r²SCAN (VASP) predicts that Li occupying an interstitial site at an APB on the (110) plane of gallium arsenide (F-43m) (with a lateral rigid-body translation from the ideal structure, +1 charge state, with respect to its preferred site in the bulk) (remark: not checked against measurements) has a site energy (1.0 Å from the fault's middle, beside 3 Ga and 1 As) of 0.077 eV, a site energy (1.0 Å from the fault's middle, beside 1 Ga and 3 As) of 0.040 eV, a site energy (3.0 Å from the fault's middle, beside 4 Ga and 6 As) of 0.069 eV, a site energy (3.0 Å from the fault's middle, beside 4 As) of 0.121 eV, a site energy (5.0 Å from the fault's middle, beside 4 As) of -0.015 eV and a site energy (5.0 Å from the fault's middle, beside 4 Ga and 6 As) of 0.140 eV. RPBE on rescaled PBEsol geometries gives a foreign Pt atom on the (100) crystal face of copper (Fm-3m) (non-reconstructed (9 -1 1) slab, steps ∥ [011], 11.4 Å terraces, 7.6 Å of step per Pt atom, E = 0 for Pt occupying a first-layer Cu lattice site at the terrace center) (remark: not checked against measurements) a site energy (in place of a step-edge Cu atom) of 0.00 eV, a site energy (in place of a top-layer Cu atom at the step's foot) of -0.21 eV, a site energy (attached to the step as an adatom, with the extra Cu atom at the bulk's energy) of 0.48 eV and a site energy (as an adatom on the terrace, with the extra Cu atom at the bulk's energy) of 0.88 eV. r²SCAN (VASP) predicts that Br substituting for Se at the I2 intrinsic stacking fault on (0001) in cadmium selenide (P6<sub>3</sub>mc) (q = +1, with respect to the same defect in the bulk on the polar fault's low-energy side) (remark: not checked against measurements; uncertain by about 0.01 eV from the potential step across the fault) has a site energy (0.4 Å from the fault's middle towards the anion face, in cubic stacking) of 0.025 eV, a site energy (3.1 Å from the fault's middle towards the cation face, in cubic stacking) of 0.050 eV, a site energy (4.0 Å from the fault's middle towards the anion face, in hexagonal stacking) of 0.003 eV and a site energy (11.1 Å from the fault's middle towards the anion face, in hexagonal stacking) of 0.000 eV. r²SCAN (VASP) predicts that Zr solute atom at an Ag lattice site, coherent TB on (111), in silver (Fm-3m) (with respect to the same site in the bulk) (remark: not checked against measurements) has a site energy (0.0 Å from the fault's middle, in hexagonal stacking) of 0.030 eV, a site energy (2.4 Å from the fault's middle, in cubic stacking) of -0.003 eV and a site energy (4.8 Å from the fault's middle, in cubic stacking) of 0.003 eV.